{"formula": "beta″-MgAl3", "case": "lattice fixed to that of MgGa3", "xc": "mBEEF", "remark": "doubtful", "average band velocity magnitude at E_F [10⁵ m/s]": 12.96}
{"formula": "CaLaZnCu", "sg": "P3m1", "xc": "LDA", "remark": "doubtful", "average band velocity magnitude at E_F [10⁵ m/s]": 2.437}
{"formula": "L12 Pt3Cu", "sg": "#221", "xc": "HSE06", "remark": "doubtful", "average band velocity magnitude at E_F [10⁵ m/s]": 5.177}
{"formula": "intermetallic Mg2ScZn", "sg": "#99", "xc": "r2SCAN+SOC", "remark": "doubtful", "average band velocity magnitude at E_F [10⁵ m/s]": 4.209}
{"formula": "Ni2GeSb", "sg": "#187", "xc": "BLYP", "average band velocity magnitude at E_F [10⁵ m/s]": 5.295}
{"formula": "intermetallic HgHf2Ti", "sg": "#123", "case": "lattice fixed to that of MgHf2Ti", "xc": "mBEEF", "average band velocity magnitude at E_F [10⁵ m/s]": 2.544}
{"formula": "omega-phase titanium", "xc": "LDA", "average band velocity magnitude at E_F [10⁵ m/s]": 2.438}
{"formula": "Ag2SiSn", "sg": "P4/mmm", "case": "on the lattice of Ag2GaSn", "xc": "HISS", "remark": "doubtful", "average band velocity magnitude at E_F [10⁵ m/s]": 11.99}
{"formula": "intermetallic Nb2CrMn", "sg": "#225", "case": "lattice fixed to that of Nb2CrRu", "xc": "r2SCAN+rVV10", "remark": "doubtful", "average band velocity magnitude at E_F [10⁵ m/s]": 4.802}
{"formula": "Sn2AsS", "sg": "#166", "xc": "HISS", "remark": "doubtful", "average band velocity magnitude at E_F [10⁵ m/s]": 7.747}
{"formula": "ZrSe", "sg": "P63/mmc", "xc": "optB88-vdW", "remark": "doubtful", "average band velocity magnitude at E_F [10⁵ m/s]": 3.578}
{"formula": "intermetallic TaPd", "sg": "#129", "case": "-3% (001) biaxial strain", "xc": "r2SCAN", "remark": "doubtful", "average band velocity magnitude at E_F [10⁵ m/s]": 4.815}
{"formula": "Pt2GeSi", "sg": "#8", "xc": "rSCAN", "remark": "doubtful", "average band velocity magnitude at E_F [10⁵ m/s]": 11.04}
{"formula": "intermetallic W2RuNi", "sg": "#25", "case": "uniaxial [001] strain of +1%", "xc": "r2SCAN", "average band velocity magnitude at E_F [10⁵ m/s]": 3.581, "energy relative to the unstrained structure [meV/atom]": 1.318, "axial stress under uniaxial loading (tensile positive) [GPa]": 3.163}
{"formula": "intermetallic VWTaRu", "sg": "#216", "xc": "PBEsol", "remark": "doubtful", "average band velocity magnitude at E_F [10⁵ m/s]": 3.128}
{"formula": "intermetallic Zr2RuIn", "sg": "#123", "case": "lattice fixed to that of Zr2FeIn", "xc": "PBEsol", "remark": "doubtful", "average band velocity magnitude at E_F [10⁵ m/s]": 2.730}